Calculated properties

1. quartz (silicon dioxide) in No. 154, F-for-O substitution neighboring a F interstitial (F_{O}–F_{i}), charge -1, spin 1/2, about C1 symmetry, nucleus: F with 1 Si at 1.74 Å, part of the defect, 2.19 Å from the atom with the most spin: HSE06 (remark: this charge is never the stable one) net unpaired spin inside the atomic Voronoi polyhedron 0.101 electrons, integrated s spin density inside the atomic PAW sphere 0.005 electrons, l = 1 component of the spin population in the atom's PAW sphere 0.070 electrons
2. a shorted capacitor of monoclinic (P21/c) HfO2 (001) between Ti-ended TiN(111) electrodes, 8 cation planes thick, clamped to the polar phase's lattice, twofold axis a along the polar phase's long axis, rock-salt TiN strained to fit the film, abrupt single-domain model, planes counted from an interface, mean of both sides: r²SCAN+rVV10 (remark: not checked against measurements) electronic density of states D(EF) in cation layer 1 0.15 per eV per cation, electronic density of states D(EF) in cation layer 2 0.00815 per eV per cation, electronic density of states D(EF) in cation layer 3 0.000585 per eV per cation, electronic density of states D(EF) in cation layer 4 4.45e-05 per eV per cation
3. La3Pd4Si4 in No. 71, relaxed using the r2SCAN functional, a the shortest axis and c the longest: r²SCAN + spin-orbit coupling resistivity–mean free path product for transport along a, constant-λ approximation 13.0 ×10⁻¹⁶ Ω m², ρ₀λ product along b (constant mean free path approximation) 15.9 ×10⁻¹⁶ Ω m², ρλ along the c axis at constant λ 27.9 ×10⁻¹⁶ Ω m², ρ0λ from the directionally averaged conductivity in the constant-mean-free-path approximation 17.1 ×10⁻¹⁶ Ω m²
4. Ru single atom on pristine GaSe monolayer, free-standing: rev-vdW-DF2 on r²SCAN+rVV10 geometries (remark: not checked against measurements; a trap on the path costs more to leave) energy barrier for passing through the monolayer from the landing site 0.19 eV
5. zinc-blende GaSb in F-43m, interstitial Ta: r²SCAN+rVV10 with HSE06 band edges (remark: an unsure finite-size correction; a lower state may be missing) zero-phonon line for hole capture in charge state +1 0.44 eV, Franck–Condon relaxation energy on hole trapping by the +1 charge state 0.17 eV, average phonon energy ⟨ħω⟩ for hole trapping at a defect of charge +1 17 meV, lower bound on the Huang–Rhys factor S for hole capture in charge state +1 10.3, classical barrier ΔEb for non-radiative hole capture in the +1 charge state 0.10 eV, emission FWHM at 300 K for hole capture in charge state +1 0.23 eV
6. fluorine incorporated in place of oxygen in an amorphous Ga-Zn-O network (Ga-to-Zn ratio of 5 to 1), O site with O–Ga bonds of 1.83, 1.86 and 1.93 Å before defect formation, εF at the CBM, μ = ½E(F2) and ½E(O2): HSE06 (remark: a learned potential made the glass; not checked against measurements; one site in one model) E^f (q = +1) 0.66 eV
7. carbon dangling bond (three silicon neighbors) with added fluorine near the interface between SiO2 and the polar faces of 4H-SiC (model 3), 0.9 Å inside 4H-SiC from interface 2, SiO2/4H-SiC on the (000-1) C face: HISS (remark: one site in one model; the site was built around H, so may be tight; a lower structure may be missing; not checked against measurements) passivation reaction energy referenced to F2 molecules, with the Fermi level at midgap of 4H-SiC (negative = exothermic) -3.36 eV, passivation reaction energy (negative if exothermic) from HF, releasing 1/2 H2 (Fermi level at mid-gap of 4H-SiC) -0.32 eV
8. a-InGaZnO4, O atom (bonded to 1 Ga and 3 Zn; 3.09 Å from the defect) at an O vacancy holding one H (charge +1; as H on metal; the missing O was bonded to 1 Ga and 2 Zn; nearest metals Ga at 1.7 Å, Zn at 2.2 Å, Zn at 2.3 Å, Ga at 3.2 Å and Ga at 3.4 Å): LAK on r²SCAN geometries (remark: such values missed their lab check; a learned potential made the glass) ¹⁷O NMR quadrupolar coupling parameter C_Q -2.27 MHz
9. β-Si3N4 in P63/m, Zr on Si's site: r²SCAN nearest-neighbor Zr-N distance (charge state 0) 2.00 Å, distance of the Zr atom from the lattice site, charge 0 0.16 Å, nearest-neighbor Zr-N distance (charge state -1) 2.02 Å, distance of the Zr atom from the lattice site, charge -1 0.32 Å, nearest-neighbor Zr-N distance (charge state -2) 2.02 Å, distance of the Zr atom from the lattice site, charge -2 0.34 Å
10. interstitial H in amorphous In-Ga oxide (In:Ga = 2:1), 180-atom sample no. 1: r²SCAN (remark: a learned potential made the glass; the activation energy is too high, to judge by measurements) macroscopic migration barrier, highest saddle on the easiest long-range path minus deepest-site energy, q = +1 1.41 eV
11. Cu2O(100) with bridging OH at an areal density of 5.6/nm², standing in for copper's native oxide, reaction C4H9S* + H2O → BuSH + OH* at a full inhibitor layer of butanethiol (bound by BuSH + OH* → C4H9S* + H2O; 5.6 per nm²), A = 1.43 nm², P = 10 Pa: transition-state theory on HSE06-D3(BJ)//r²SCAN+rVV10 (remark: r2SCAN+rVV10 missed its lab check on layers' densities and losses) log10 of the site-normalised net rate (s⁻¹) at 150 °C, parallel reactions not considered -23.8, log10 of the site-normalised net rate (s⁻¹) at 250 °C, parallel reactions not considered -19.1, log10 of the site-normalised net rate (s⁻¹) at 350 °C, parallel reactions not considered -15.8, log10 of the site-normalised net rate (s⁻¹) at 450 °C, parallel reactions not considered -13.4
12. hexagonal lanthanum(III) oxide in No. 164, N-for-O substitution neighboring an O vacancy (N_{O}–V_{O}), charge -1, on the O site with 6 La at 2.73 Å and the O site with 4 La at 2.37 to 2.45 Å, atom: O with 6 La at 2.65 to 2.83 Å and 1 N at 3.25 Å, 3.3 Å from the defect: PBEsol ΔSCF on r²SCAN geometries (remark: such values missed their lab check) O 1s XPS chemical shift vs. the equivalent site in the defect-free crystal -0.14 eV, O 1s BE shift referenced to the mean over O sites in the pristine host -0.39 eV
13. O vacancy with added S near the amorphous SiO2/amorphous InGaZnO4 interface (model 2), a-InGaZnO4 side of interface 1, d = 2.3 Å: HSE06 (remark: one site in one model; the defect moves or rebonds away from this site; an unsure charge correction; a lower structure may be missing; not checked against measurements) binding energy Eb referenced to an isolated S atom, positive for a bound state, for the Fermi level at the conduction band minimum of amorphous InGaZnO4 3.10 eV
14. gas-phase reaction MoF6 + cyclo[CH2SiH2CH2SiH2] → Mo(CH2SiH2CH2SiH2F)F5, second reactant: a molecular model of a carbosilane ring of two Si; surface modeled: a low-k organosilicate: transition-state theory with Eckart tunneling on ωB97M-V//ωB97X-D3(BJ) (remark: not checked against measurements) common logarithm of the limiting high-pressure reaction probability per collision at 100 °C -23.2, common logarithm of the limiting high-pressure reaction probability per collision at 200 °C -19.5, common logarithm of the limiting high-pressure reaction probability per collision at 300 °C -17.1, common logarithm of the limiting high-pressure reaction probability per collision at 400 °C -15.3
15. [NbO(HPO4)(OH)2(H2O)]⁻(aq), octahedral, singlet, ligand bound by 2 phosphoryl O, protonated at phosphoryl O; ligand, in any protonation state: phosphate: B3LYP-D4/C-PCM with 12 explicit outer waters mean coordination bond length ⟨Nb–O(phosphoryl)⟩ 2.145 Å, average Nb=O bond length 1.739 Å, mean bond length ⟨Nb–OH⟩ 1.950 Å, average niobium–water bond length 2.494 Å, number of solute–H···OH₂ hydrogen bonds to the outer waters 5, number of hydrogen bonds accepted from outer-sphere water molecules 6
16. Ti-doped Σ3 (111)[1-10] symmetric tilt grain boundary of fcc Rh, solute coverage of one atom per 0.75 nm²: r²SCAN (remark: this method missed its lab check) minimum segregation energy over all sites, relative to a substitutional site in bulk Rh (negative if bound) -0.10 eV